Calculated properties

crystal & space group & method & reflectance (450 nm) [%] & reflectance (550 nm) [%] & reflectance (633 nm) [%] & reflectance (650 nm) [%] \\
\hline
Ag$_3$Ga$_5$ & Pmm2 & DFT-r2SCAN & 86 & 84 & 85 & 86 \\
Nb5Rh6Au & Immm & DFT-r2SCAN & 60 & 62 & 62 & 62 \\
Cu$_2$Au$_2$Bi & P4/mbm & DFT-r2SCAN & 63 & 65 & 66 & 66 \\
La$_3$RhPd$_2$Sn$_3$ & P$\bar{6}$2m & DFT-r2SCAN & 49 & 49 & 51 & 52 \\
B11 ZrAg & - & DFT-r2SCAN & 60 & 61 & 62 & 61 \\
Ba$_2$AuIn$_2$ & Amm2 & DFT-r2SCAN & 44 & 47 & 49 & 50 \\
HfTi$_5$Fe$_4$ & P4/mmm & DFT-r2SCAN & 57 & 57 & 58 & 57 \\
Ni$_6$Ge$_2$P & P$\bar{6}$2m & DFT-r2SCAN & 51 & 57 & 60 & 61 \\
FeCoP & P4/nmm & DFT-r2SCAN & 58 & 59 & 56 & 56 \\
W$_3$BC & Cmcm & DFT-r2SCAN & 54 & 60 & 60 & 60 \\
CaYPd$_4$Sn$_2$ & P$\bar{6}$m2 & DFT-r2SCAN & 31 & 41 & 61 & 63 \\
Mg6Ga5Sn & Cmmm & DFT-r2SCAN & 75 & 70 & 74 & 73 \\
Sr$_2$InGa$_3$ & Fmmm & DFT-r2SCAN & 39 & 40 & 53 & 53 \\
CaCoGa$_2$ & R$\bar{3}$m & DFT-r2SCAN & 51 & 59 & 63 & 63 \\
IrPtZn2 & P4/mmm & DFT-r2SCAN & 51 & 58 & 55 & 56 \\
Ta$_2$FePd & P4/mmm & DFT-r2SCAN & 53 & 54 & 60 & 61 \\